| Compound | System | Method | Remark | Surface-modification-induced change in vacuum level relative to the electrostatic potential at the slab center [eV] |
|---|---|---|---|---|
| Cl-adsorbed diamond(100) (θ = 4.0 Cl/nm², clean starting surface: 2×1, symmetric dimers) | A = 1.01 nm² per surface cell | RPBE//r2SCAN+rVV10 | r2SCAN+rVV10 missed its lab check on level shifts; r2SCAN+rVV10's magnetism here may be an artefact | 0.08 |
| pristine m-WO₃(001) after substitution of S for 5.5 O/nm² | A = 1.08 nm² per surface cell | RPBE//r2SCAN+rVV10 | - | -0.67 |
| hydroxylated (111) face of MgO with bromine in place of 1.1 of the original 13.1 bridge-bonded OH groups per square nanometer | A = 0.92 nm² per surface cell | RPBE//r2SCAN+rVV10 | - | 1.32 |
| initially bare Si₀.₅Ge₀.₅(100)-p(2×2) with buckled dimers after adsorption of 3.3 Cl per nm² | A = 1.23 nm² per surface cell | HSE06//r2SCAN+rVV10 | one random arrangement of the alloy; r2SCAN+rVV10 missed its lab check on level shifts | 0.67 |
| restructured fluorinated hexagonal La₂O₃(0001) bearing F, with 1.7 O per nm² each replaced by 2 F | A = 1.20 nm² per surface cell | rev-vdW-DF2//r2SCAN+rVV10 | - | 0.31 |
| bare GaAs(110) following fluorine adsorption, 13.3 × 10¹⁴ cm⁻² F added | A = 1.35 nm² per surface cell | RPBE//r2SCAN+rVV10 | a rebuilt layer, which a real surface needn't reach; r2SCAN+rVV10 missed its lab check on level shifts | 1.70 |
| reconstruction of the clean β-phase Si₃N₄ (0001) face, with 1.3 N removed per nm² and 3 Br put in place of each | A = 1.50 nm² per surface cell | r2SCAN+rVV10 | a rebuilt layer, which a real surface needn't reach | 0.23 |
| GaN(10-10), with one NH2 on each top Ga and one H on each top N, after adsorbing 4.1 HCl per nm² | 0.99 nm² cell | RPBE//r2SCAN+rVV10 | - | 2.41 |
| 4H-SiC(0001̄) with one H on each top C atom, after adsorbing 2.0 O per nm² | A = 0.98 nm² per surface cell | r2SCAN+rVV10 | a rebuilt layer, which a real surface needn't reach; on the hexagonally stacked one of this polytype's two terraces; this method missed its lab check on level shifts | 0.54 |
| bare buckled-dimer Ge(100), p(2×2) cell, following iodine adsorption to 9.4 × 10¹⁴ cm⁻² | A = 1.28 nm² per surface cell | r2SCAN+rVV10 | a rebuilt layer, which a real surface needn't reach; this method missed its lab check on level shifts | 1.00 |
| initially clean bixbyite Y₂O₃(111) after adsorption of 6.2 HBr/nm² | A = 1.94 nm² per surface cell | r2SCAN+rVV10 | a rebuilt layer, which a real surface needn't reach | 1.18 |
| a rearranged form of bare monoclinic ZrO2(001), after replacing 2.8 O per nm² by 2 Br each | 1.07 nm² cell | r2SCAN+rVV10 | a rebuilt layer, which a real surface needn't reach | 0.29 |
| hydroxylated β-Ga₂O₃(010) (5.8 terminal and 5.8 bridging OH/nm²) after adsorption of 4.4 HF/nm² | A = 1.37 nm² per surface cell | HSE06//r2SCAN+rVV10 | a lower structure may exist; the starting surface has a lower form | 0.12 |
| AlN(0001), with OH on three in four of the top Al atoms and H2O on the rest, after adsorbing 2.0 HCl per nm² | 1.00 nm² cell | rev-vdW-DF2//r2SCAN+rVV10 | a rebuilt layer, which a real surface needn't reach; the polar slab has an unscreened field; the starting surface has a lower form | 1.23 |
| fluorinated anatase TiO2(101), with 5.2 terminal F and 5.2 bridging F per nm², after replacing 2.6 O per nm² by 2 F each | 1.16 nm² cell | rev-vdW-DF2//r2SCAN+rVV10 | a rebuilt layer, which a real surface needn't reach | -0.06 |
| bare buckled-dimer Si(100), p(2×2) cell, following nitrogen adsorption to 3.4 × 10¹⁴ cm⁻² | A = 1.18 nm² per surface cell | RPBE//r2SCAN+rVV10 | a rebuilt layer, which a real surface needn't reach; r2SCAN+rVV10 missed its lab check on level shifts | -0.16 |
| initially bare tetragonal SrTiO3(001), SrO-ended, after replacing 2.5 O per nm² by S | 1.21 nm² cell | rev-vdW-DF2//r2SCAN+rVV10 | - | 1.77 |
| bare InP(110) following fluorine adsorption, 2.7 × 10¹⁴ cm⁻² F added | A = 1.47 nm² per surface cell | RPBE//r2SCAN+rVV10 | a rebuilt layer, which a real surface needn't reach; r2SCAN+rVV10 missed its lab check on level shifts | 1.03 |
| α-cristobalite SiO₂(101) in reconstructed form, with surface NH₂, after adsorption of 2.5 HF per nm² | A = 1.63 nm² per surface cell | HSE06//r2SCAN+rVV10 | the surface is metastable, as it has a lower form | 0.91 |
| initially bare monoclinic HfO2(-111), after adsorbing 5.3 HCl per nm² | 1.31 nm² cell | r2SCAN+rVV10 | a rebuilt layer, which a real surface needn't reach | 0.82 |
| HF/SnO₂(110) (rutile, 3.1 molecules nm⁻² adsorbed on the clean surface) | A = 1.29 nm² per surface cell | r2SCAN+rVV10 | sensitive to the slab's thickness | 0.15 |
| Cu₂O(111) slab with 2.4 HCl per nm² adsorbed on its originally bare surface | A = 1.24 nm² per surface cell | HSE06//r2SCAN+rVV10 | a rebuilt layer, which a real surface needn't reach | -0.15 |